Simulation summary

gaseous Cu(acac)(N2), name: (acetylacetonato)(dinitrogen)copper; ωB97X-D3(BJ); Hirshfeld charge of the copper atom: 0.42 e; Hirshfeld fragment charge q(acac): -0.43 e; Hirshfeld charge on the dinitrogen ligand: 0.02 e
Li2La2Si3 (Cmcm), r2SCAN structure, axes a < c < b; PBEsol + Boltzmann transport with a constant mean free path (remark: not checked against measurements); three-axis average of the transverse orbital MR at a field-mean free path product of 100 T nm: 8.9 %; three-axis average of the transverse orbital MR at a field-mean free path product of 1000 T nm: 210 %; relative resistivity change from orbital motion in a longitudinal magnetic field, averaged over three axes at Bℓ = 100 T nm: 3.9 %; relative resistivity change from orbital motion in a longitudinal magnetic field, averaged over three axes at Bℓ = 1000 T nm: 44 %
low quartz (silicon(IV) oxide), P atom occupying an O lattice site, charge +1, spin 1, about C1 symmetry, nucleus: O with 2 Si at 1.61 to 1.62 Å, 3.25 Å from the atom with the most spin; hybrid DFT (HSE06) (remark: the ground state is unsure); isotropic hyperfine parameter a for ¹⁷O: -5.40 MHz; ¹⁷O anisotropic HFCC A_aniso (A∥ = A_iso + 2A_aniso): -1.40 MHz; nuclear quadrupole coupling constant of ¹⁷O: -5.34 MHz; asymmetry parameter η: 0.29; net unpaired spin inside the atomic Voronoi polyhedron: 0.025 electrons; spin-up minus spin-down s occupation in the atom's PAW sphere: 0.001 electrons
MoSi2(112) surface reaction cyclo[CH2CH2CH2CH2CH]* → cyclo[CH2CH2CH2CHCH]* + H* (tetragonal crystal structure, silicon termination); rev-vdW-DF2 (remark: the barrier may be too low, as DFT didn't follow the whole path); breaking C-H bond distance at the TS: 2.12 Å; magnitude of the imaginary vibrational wavenumber at the saddle point, slab kept rigid: 69 cm⁻¹; Bader charge on the adsorbate in the transition state (net): -0.41 e; ZPE correction to the forward barrier: -0.19 eV
hydroxylated α-Al2O3(0001) with 15.3 bridging OH/nm², reaction O-H* + TaCl5 → O-TaCl4* + HCl (first ligand exchange), 1.37 nm² cell; transition-state theory on rev-vdW-DF2//r2SCAN+rVV10 (remark: r2SCAN+rVV10 missed its lab check on barriers; a lower path may exist); log10[k(100 °C)/s⁻¹], starting from an intermediate: 3.5; log10[k(200 °C)/s⁻¹], starting from an intermediate: 5.6; log10[k(300 °C)/s⁻¹], starting from an intermediate: 6.9; log10[k(400 °C)/s⁻¹], starting from an intermediate: 7.9
amorphous InGaZnO_x (In/Ga/Zn molar ratio 3/1/1), O atom (neighbours In at 2.13 Å (which has 5 O), Ga at 2.16 Å (5 O), In at 2.22 Å (5 O), In at 2.27 Å (5 O)), defect-free, quenched sample 2; r2SCAN ΔSCF (remark: not checked against measurements; a learned potential made the glass); O 1s core-level shift (CLS) from the mean O binding energy in the pristine film: 0.05 eV
4H-SiC(0001), with one H on each top Si atom, after adsorbing 2.0 HCl per nm², reaction HCl(g) → HCl(surface, split or whole), 0.98 nm² cell; RPBE//r2SCAN+rVV10 (remark: r2SCAN+rVV10 missed its lab check on metals; a rebuilt layer, which a real surface needn't reach; on the hexagonally stacked one of this polytype's two terraces); average ΔE of reaction over the coverage range from zero to the present coverage: -0.11 eV; average reaction energy from 1.0 per nm² to this coverage: -1.00 eV
acetylacetonate species Ir(C2H4)(acac) adsorbed on the (211) face of iridium, acac: acetylacetonate; rev-vdW-DF2; shortest bond from adsorbate Ir to surface Ir: 2.58 Å; minimum bond length from adsorbed-species carbon to surface iridium: 2.13 Å; minimum bond length from adsorbed-species oxygen to surface iridium: 1.99 Å; intramolecular Ir–C bond length of the adsorbed species: 2.10 Å; longest intra-adsorbate C-C bond length: 1.51 Å; maximum C–O bond distance in the adsorbate: 1.35 Å
V_O in a TaN(001)/a-HfO2/TaN(001) stack, 1.9 Å from the electrode's outer plane at interface 2, at a site bonded to 2 Hf + 1 Ta, 8.0×10¹³ per cm²; DFT (PBEsol) (remark: one site in one model; the defect moves or rebonds away from this site; includes a wider rearrangement of the stack; another form of the defect shifts it differently; only its sign was checked against measurements); shift in electron barrier height (positive if the EWF increases): 0.20 eV
amorphous InGaZnO4 of low density (5.53 g/cm³), Zn atom (bonded to 3 O at 1.87 to 1.93 Å), defect-free, quenched sample 3; HSE06 on r2SCAN geometries (remark: such values missed their lab check; a learned potential made the glass); ⁶⁷Zn NMR quadrupolar coupling parameter C_Q: 53.4 MHz
CHCCHCHCCHO* on W(110); rev-vdW-DF2 (remark: this method missed its lab check); E_form (ref. CH4(g), H2O(g), H2(g)): 3.23 eV
amorphous HfO2 with 6.7 OH per nm², N atom (bonded to C and N, and to Hf of the surface) of intact adsorbed 1,2,4-triazole, coverage 0.84 per nm²; HSE06 ΔSCF on r2SCAN+rVV10 geometries (remark: its lab check passed, but had no case like this; one small patch, and a learned potential made the glass); EB(N 1s) (adsorbate-free surface E_vac = 0, calibrated to one experimental line): 405.23 eV
additional Cl atom in a-Ti42Si8N50, mean over cells, without zero-point energy; PBEsol on rescaled r2SCAN geometries (remark: not checked against measurements; a most stable site has a host atom moved to another place, and a lower one may have been missed; the glass itself settled at a site, which makes this unsure; a site's energy may be too low, if the glass itself settled; the glass itself settled at a saddle, which makes this unsure; for H in metallic glasses such barriers are mostly above the measured ones; a learned potential made the glass); Ea,diff: 3.65 eV
monoclinic (P21/c) Hf0.5Zr0.5O2 with Se on 3.12% of the anion sites, stress-free, one quasi-random Hf16Zr16O62Se2 cell; r2SCAN+rVV10 (remark: not checked against measurements); mean high-frequency relative permittivity: 5.08
an O vacancy with added Cl near the interface of amorphous HfO2 on amorphous In2O3, 2.0 Å into the amorphous HfO2 from interface 1; DFT (r2SCAN) (remark: one site in one model; a lower structure may be missing; includes a wider rearrangement of the stack; not checked against measurements); reaction energy for defect passivation using Cl2 molecules as source or sink of atoms, Fermi level at the middle of the amorphous In2O3 band gap (exothermic negative): 0.03 eV; DFT reaction energy of HCl passivation with 1/2 H2 by-product, EF at mid-gap in amorphous In2O3 (negative values exothermic): 1.00 eV
Zn at the Σ3(111)[1-10] coherent twin boundary in fcc Cu, substituting for Cu, 3.01 solute atoms per nm²; DFT (r2SCAN) (remark: the solute's site lies off the boundary plane); nearest-neighbour Zn–Cu spacing (minimum): 2.53 Å; Q_Bader of solute Zn: 0.24 e; grain boundary expansion relative to the clean boundary, measured along the boundary normal: 0.03 Å